First-principles data

Within r2SCAN+SOC, K4Pb3O8 [R-3m] is found to have an electronic band gap at the r2SCAN+SOC level of 1.09 eV.